According to r²SCAN, RbZn2VMoO8 (R3) has a formation energy of -2.14 eV/atom.
At the r²SCAN level, monoclinic Ca3 O12 Pb1 Sn4 (Pm) shows a bulk modulus of 165 GPa.
According to r²SCAN, trigonal Ga1 Ni2 Tc1 Ti2 (P-3m1) has a density of 7.92 g/cm³, an energy above competing phases of -6 meV/atom, a cohesive energy of 5.19 eV/atom and a states at Fermi level of 0.49 per eV per atom.
According to r²SCAN, the (001) face of tetragonal Cu2 Ga1 O4 (I41/amd) has a work function of 6.29 eV.